{"formula": "YCo2In", "sg": "Pmma, #51", "xc": "r²SCAN", "remark": "the magnetic order is undecided", "maximum on-site magnetic moment [Bohr magnetons]": 1.92, "volume magnetization μ0M [T]": 0.00, "modulus of the electron spin polarization P(EF) [%]": 0.00, "ferromagnetic stabilization energy relative to the lowest competing magnetic order [meV per magnetic atom]": -2}
{"formula": "Ag8CoSn3Te4S8", "sg": "Fmm2, #42", "xc": "r2SCAN+rVV10", "maximum on-site magnetic moment [Bohr magnetons]": 2.19, "volume magnetization μ0M [T]": 0.06, "modulus of the electron spin polarization P(EF) [%]": 76, "ferromagnetic stabilization energy relative to the lowest competing magnetic order [meV per magnetic atom]": 11}
{"formula": "RuTaO4", "sg": "C2/m, #12", "xc": "r²SCAN", "remark": "the magnetic order is undecided", "maximum on-site magnetic moment [Bohr magnetons]": 0.60, "volume magnetization μ0M [T]": 0.00, "modulus of the electron spin polarization P(EF) [%]": 0.00, "ferromagnetic stabilization energy relative to the lowest competing magnetic order [meV per magnetic atom]": -2}
{"formula": "antiperovskite Co3SnC", "sg": "Pm-3m, #221", "xc": "r²SCAN", "maximum on-site magnetic moment [Bohr magnetons]": 0.97, "volume magnetization μ0M [T]": 0.60, "modulus of the electron spin polarization P(EF) [%]": 43, "ferromagnetic stabilization energy relative to the lowest competing magnetic order [meV per magnetic atom]": 46}